Computed values

aqueous cleavage of the Si-O bond of Si(CH3)(OH)2-OSiH3 (a cluster model of a low-k organosilicate) by NH2OH (by its O), microsolvated by 3 extra waters, 1 mol/L etchant, associative route
functional: B3LYP-D4/C-PCM
remark: this method missed its lab check
ΔG(lower → upper point) at T = 25 °C using the barrier-determining pair from ωB97M-V: 98.9 kJ/mol

HI adsorbed on Rh(111)
functional: rev-vdW-DF2
remark: some starts fell apart, so it may be short-lived
zero-point energy change on adsorption (ΔZPE): 0.03 eV
adsorbate net charge from Bader charge analysis: 0.19 e
adsorption-induced work function change at a coverage of one adsorbate per 1.01 nm²: -0.68 eV
highest harmonic wavenumber of the adsorbate: 1973 cm-1

Cu_3 supported on Si(100)(2×1)-Cl, two Cl per dimer (one on each dimer atom), no reaction with the surface
functional: DFT (PBEsol)
remark: the same calculation in r2SCAN+rVV10 missed its lab check; an atom lies within the surface; rests on an intact structure that is metastable against reacting with the surface; the flat form isn't level
energy of the heaped or upright form less the flat-lying form: 0.27 eV

amorphous InGaZnO4, Zn atom (neighbours O at 1.96, 1.96 and 2.04 Å; H at 1.63 Å; nearest metal Zn at 2.96 Å; 1.63 Å from the defect) at interstitial H (charge -1; as H on metal; nearest metals Zn at 1.6 Å, Zn at 1.7 Å, In at 3.2 Å, In at 3.2 Å and Ga at 3.3 Å)
functional: HSE06 ΔSCF on r2SCAN geometries
remark: not checked against measurements; a learned potential made the glass; usually not the lowest form at this charge; without the cell's charged background, about 0.2 eV higher per unit of positive charge
core-electron binding energy shift ΔCEBE of Zn 2p from the Zn mean in the defect-free film: -0.20 eV

gas-phase reaction Fe(C5Me5)2 → Fe(C5Me5) + C5Me5
functional: ωB97M(2)//PBE0-D3(BJ)
remark: not checked against measurements; the functionals disagree widely; far from the other functionals
bond dissociation enthalpy, ΔH_298: 657.8 kJ/mol

reaction Ir(cod)(Cp)* → Ir(cyclo[CCHCHCHCH])(cod)* + H* on Ir(111), cod: 1,5-cyclooctadiene
functional: rev-vdW-DF2
remark: this method puts whole depositions too far uphill
reaction energy with each species adsorbed separately: -2.82 eV

amorphous In-Ga oxide (In:Ga = 3:1), In atom (bonded to 5 O and 1 H; to 6 O without the defect; 2.27 Å from the defect) at interstitial H (charge -1; as H on metal; nearest metals Ga at 1.5 Å, In at 2.3 Å, In at 2.5 Å, In at 3.3 Å and Ga at 3.4 Å)
functional: LAK on r2SCAN geometries
remark: such values missed their lab check, which had only other elements; a learned potential made the glass; usually not the lowest form at this charge; includes a lasting rearrangement of the glass
nuclear quadrupole interaction constant C_Q(¹¹⁵In): 269 MHz

amorphous Ta$_{2}$O$_{5}$ with 4.7 OH/nm², functionalized by O-H* + MoF$_{6}$ → O-MoF$_{5}$* + HF, reaction MoF5* + H2 → MoHF4* + HF, cell footprint 1.27 nm²
functional: ωB97M-V//r2SCAN+rVV10
remark: not checked against measurements; a lower path may exist; one patch of a glass that a learned potential made; the precursor's own reaction is doubtful; the slab has a lower form
transition-state energy relative to the adsorbed state: 1.49 eV
energy of the transition state with respect to the separated reactants: 1.40 eV